With DFT-PBEsol, we obtain for YNbO4 in P-4m2 (at 3 GPa) (remark: doubtful) an electron effective mass m* of 0.60 m₀.

With DFT-PBE, we obtain for AgCuAu₂Na₁₂O₈ in #38 an electron effective mass m* of 1.03 m₀.

With RPBE+D3, we obtain for In5AlP6 in P3m1 an electron effective mass m* of 0.07 m₀.

With GLLB-SC, we obtain for ScGe₂SbTe₅ in #156 ((0001)-plane biaxial strain: +0.75%) an electron effective mass m* of 0.64 m₀.

With DFT (LDA), we obtain for ZrSi2O6 in C222 (at 3 GPa) an electron effective mass m* of 0.55 m₀.

With DFT (LDA), we obtain for B2TaNbO8 in I-4m2 (remark: doubtful) an electron effective mass m* of 3.38 m₀.

With rVV10, we obtain for Sc₂PbTe₄ in #166 (remark: doubtful) an electron effective mass m* of 1.66 m₀.

Calculations on TiPbO₃ in #38 with GLLB-SC yield an electron effective mass m* of 1.00 m₀.

With PBEsol+D3, we obtain for Ruddlesden-Popper Sr2SnO4 in I4/mmm (+0.5% biaxial strain in the (001) plane) an electron effective mass m* of 0.35 m₀.

With BLYP, we obtain for Pb3F5Br in Cmc21 (at 4.5 GPa) (remark: doubtful) an electron effective mass m* of 0.97 m₀.

With DFT-PBE, we obtain for Al₂LuLaO₆ in #155 ((0001)-plane biaxial strain: +2%) (remark: doubtful) an electron effective mass m* of 2.29 m₀.

With revPBE, we obtain for Al₂GaInO₆ in #8 an electron effective mass m* of 0.31 m₀.

Calculations on zircon-type HfSiO₄ with WC (remark: doubtful) yield an electron effective mass m* of 4.09 m₀.

With DFT (LDA), we obtain for monoclinic ZrO₂ (-1% strain applied along the [001] axis) an electron effective mass m* of 1.37 m₀.

Calculations on Zn₃Cd₂S₃Se₂ in #160 with DFT-PBEsol yield an electron effective mass m* of 0.11 m₀.

With DFT-PBEsol, we obtain for GaScGeSiO₇ in #1 an electron effective mass m* of 0.44 m₀.

With DFT-PBEsol, we obtain for Sr₂OCl₂ in #65 (constrained to the Ba₂OCl₂ lattice) an electron effective mass m* of 0.40 m₀.

With DFT (LDA), we obtain for ordered WSe₁.₂₅Te₀.₇₅ in #156 (-0.5% strain applied along the [11̄00] axis) (remark: doubtful) an electron effective mass m* of 0.44 m₀.

With PBE+D3(BJ), we obtain for ordered InSe₀.₈₇₅S₀.₁₂₅ in #156 ([112̄0]–[0001] shear strain: +0.75%) an electron effective mass m* of 0.07 m₀.

Calculations on Ge₂Sc₂Se₅ in #164 with rev-vdW-DF2 yield an electron effective mass m* of 0.24 m₀.

In experiments on SiC (phase not stated), the electron mass is 0.6 m_e (mean value). With DFT-PBE, we obtain for 14H-SiC an electron effective mass m* of 0.47 m₀.

In experiments on unstrained GaN (wurtzite, P63mc), the electron mass is 0.2 m_e (300 K). With GLLB-SC, we obtain for wurtzite GaN in P63mc (+3% biaxial strain in the (0001) plane, other dimensions held) an electron effective mass m* of 0.17 m₀.

With DFT-PBEsol, we obtain for thenardite (Na2SO4) in Fddd (+4.5% biaxial strain in the (001) plane, other dimensions held) an electron effective mass m* of 0.53 m₀.

Calculations on Ti₃SrBa₂O₉ in #6 with DFT-r2SCAN yield an electron effective mass m* of 0.77 m₀.